Computed values

Within r2SCAN+U, weberite-type Ba2U2O7 (300 K) is found to have a median free path (heat carriers) of 3.3 nm, a median speed (heat carriers) of 2.2 km/s and a median lifetime (heat carriers) of 2.3 ps.
samarium orthoantimonate (space group P2_1/c, #14) was studied in r²SCAN, where its highest polar longitudinal frequency equals 784 cm-1.
MgV2O4 (space group I41/a) was studied in r2SCAN+U, where its specific heat at 300 K equals 0.679 J/(g K).
P-type carriers in SnP3O9 (space group P312, #149) was studied in HSE06 + spin-orbit coupling (remark: The holes are so heavy that they may hop rather than move in bands, which the calculation assumes), where its Seebeck coefficient at 300 K (doping 1e+18 per cm³) equals 730 μV/K, its Seebeck coefficient at 300 K (doping 1e+19 per cm³) equals 532 μV/K, its Seebeck coefficient at 300 K (doping 1e+20 per cm³) equals 332 μV/K and its Seebeck coefficient at 300 K (doping 1e+21 per cm³) equals 115 μV/K.
Ca2InMoO6 (space group P2_1/c, #14) was studied in r2SCAN+U and HSE06, where its strongest infrared line equals 586 cm-1, its strongest infrared line's intensity equals 1208 km/mol, its total infrared intensity equals 11094 km/mol and its highest polar longitudinal frequency equals 760 cm-1.
SrFe(CO3)2 (space group P-1, #2) was studied in r2SCAN+U and HSE06, where its electronic permittivity equals 2.79, its ionic permittivity equals 7.29, its refractive index equals 1.67, its birefringence equals 0.195, its reflectance below the gap equals 0.063 and its electronic polarisability equals 10.6 Å³ per formula unit.
Within HSE06 + spin-orbit coupling, conduction-band electrons in NaTl-type NaIn is found to have a Seebeck coefficient at 600 K (doping 1e+18 per cm³) of -26 μV/K, a Seebeck coefficient at 600 K (doping 1e+19 per cm³) of -26 μV/K, a Seebeck coefficient at 600 K (doping 1e+20 per cm³) of -28 μV/K and a Seebeck coefficient at 600 K (doping 1e+21 per cm³) of -36 μV/K.
calcium-intercalated graphite (CaC6) was studied in HSE06 + spin-orbit coupling, where its undoped conductivity over relaxation time (a, 300 K) equals 1100 ×10¹⁸ per Ω m s, its undoped conductivity over relaxation time (a, 600 K) equals 1100 ×10¹⁸ per Ω m s, its undoped conductivity over relaxation time (a, 900 K) equals 1100 ×10¹⁸ per Ω m s, its undoped conductivity over relaxation time (c, 300 K) equals 250 ×10¹⁸ per Ω m s, its undoped conductivity over relaxation time (c, 600 K) equals 250 ×10¹⁸ per Ω m s and its undoped conductivity over relaxation time (c, 900 K) equals 250 ×10¹⁸ per Ω m s.
Zn4SeS3 (space group P-43m, #215) was studied in r²SCAN (remark: signs depend on the cell's orientation), where its second-harmonic coefficient (d14) equals -12.2 pm/V.
Within r2SCAN+rVV10, BiThTe (space group P4/nmm, #129) is found to have a states at Fermi level with spin-orbit coupling of 0.49 per eV per atom.
Within r²SCAN, Sr6ScGa(BO3)6 (space group R-3, #148) is found to have an electronic permittivity of 3.12, an ionic permittivity of 7.23, a refractive index of 1.77, a birefringence of 0.024, a reflectance below the gap of 0.077 and an electronic polarisability of 37.6 Å³ per formula unit.
Within HSE06 + spin-orbit coupling, holes in Ba2Ca2BiPO (space group I4mm) is found to have a Seebeck coefficient at 900 K (doping 1e+18 per cm³) of 46 μV/K, a Seebeck coefficient at 900 K (doping 1e+19 per cm³) of 252 μV/K and a Seebeck coefficient at 900 K (doping 1e+20 per cm³) of 141 μV/K.
Sn5Se7 (space group C2/m) was studied in r2SCAN+rVV10, where its states at Fermi level with spin-orbit coupling equals 0.19 per eV per atom.
Within r²SCAN, BaPt (space group P6_3/mmc, #194) is found to have a highest phonon energy of 18 meV.
Ba3TaAs3O (space group Pnma, #62) (300 K) was studied in r2SCAN+rVV10, where its frequency below which heat is carried (50%) equals 32 cm-1 and its frequency below which heat is carried (90%) equals 75 cm-1.
CuAl2Si2O7F2 (space group Pnma) was studied in r2SCAN and HSE06, where its strongest infrared line equals 907 cm-1, its strongest infrared line's intensity equals 1766 km/mol, its total infrared intensity equals 9376 km/mol and its highest polar longitudinal frequency equals 1068 cm-1.